Computed values

rock salt Al0.75Sc0.25N with As on 8.33% of the anion sites, stress-free, one quasi-random Al36Sc12N44As4 cell
functional: r2SCAN+rVV10
mean Al charge state from Bader partitioning, positive for electron loss: 2.49 e
mean Sc charge state from Bader partitioning, positive for electron loss: 1.88 e
mean N charge state from Bader partitioning, positive for electron loss: -2.36 e
mean As charge state from Bader partitioning, positive for electron loss: -2.10 e

planar-constrained layered hexagonal phase of AlN with 4.17% of the cations replaced by Si and 4.17% of the anions by C, stress-free, one quasi-random Al46Si2C2N46 cell
functional: r2SCAN+rVV10
mean Al charge state from Bader partitioning, positive for electron loss: 2.53 e
mean Si charge state from Bader partitioning, positive for electron loss: 3.09 e
mean N charge state from Bader partitioning, positive for electron loss: -2.52 e
mean C charge state from Bader partitioning, positive for electron loss: -3.13 e

layered hexagonal AlN doped with 16.7 cat% Fe, held flat, stress-free, one quasi-random Al40Fe8N48 cell
functional: r2SCAN+rVV10
remark: an electronic state is unsure
mean Al charge state from Bader partitioning, positive for electron loss: 2.53 e
mean Fe charge state from Bader partitioning, positive for electron loss: 1.54 e
mean N charge state from Bader partitioning, positive for electron loss: -2.36 e

Be/Ti co-doped rocksalt AlN with 25% Be and 25% Ti on the cation sites, stress-free, one quasi-random Al24Be12Ti12N48 cell
functional: r2SCAN+rVV10
mean Al charge state from Bader partitioning, positive for electron loss: 2.54 e
mean Ti charge state from Bader partitioning, positive for electron loss: 2.09 e
mean Be charge state from Bader partitioning, positive for electron loss: 1.74 e
mean N charge state from Bader partitioning, positive for electron loss: -2.23 e

antipolar orthorhombic (Pbca) Hf0.5Zr0.5O2 with Al on 12.5% of the cation sites and compensating vacancies on 3.12% of the O sites, clamped to the polar phase's (001) plane at +2% biaxial strain, in its own lowest orientation, one quasi-random Hf14Zr14Al4O62 cell
functional: r2SCAN+rVV10
mean Al charge state from Bader partitioning, positive for electron loss: 2.59 e
mean Hf charge state from Bader partitioning, positive for electron loss: 2.72 e
mean Zr charge state from Bader partitioning, positive for electron loss: 2.68 e
mean O charge state from Bader partitioning, positive for electron loss: -1.39 e

indium and gadolinium co-doped zinc blende AlN, 8.33 at.% In and 8.33 at.% Gd on the cation sublattice, stress-free, one quasi-random Al40In4Gd4N48 cell
functional: r2SCAN+rVV10
mean Al charge state from Bader partitioning, positive for electron loss: 2.49 e
mean Gd charge state from Bader partitioning, positive for electron loss: 1.84 e
mean In charge state from Bader partitioning, positive for electron loss: 1.48 e
mean N charge state from Bader partitioning, positive for electron loss: -2.35 e

AlN (wurtzite), B content 8.33% and Y content 8.33% of cation sites, stress-free, one quasi-random Al40B4Y4N48 cell
functional: r2SCAN+rVV10
mean Al charge state from Bader partitioning, positive for electron loss: 2.50 e

AlN:O in the held-flat layered hexagonal structure, O on 6.25% of anion sites, compensating cation vacancies on 2.08% of cation sites, clamped to the wurtzite phase's (0001) plane at +2% biaxial strain, Al47N45O3 cell
functional: r2SCAN+rVV10
mean Al charge state from Bader partitioning, positive for electron loss: 2.53 e
mean N charge state from Bader partitioning, positive for electron loss: -2.53 e
mean O charge state from Bader partitioning, positive for electron loss: -1.76 e

polar orthorhombic (Pca21) ZrO₂ with Al on 3.12% of the cation sites and H on 1.56% of the anion sites, stress-free, one quasi-random Zr31AlO63H cell
functional: r2SCAN+rVV10
mean Al charge state from Bader partitioning, positive for electron loss: 2.60 e
mean Zr charge state from Bader partitioning, positive for electron loss: 2.69 e
mean O charge state from Bader partitioning, positive for electron loss: -1.35 e
mean H charge state from Bader partitioning, positive for electron loss: -0.60 e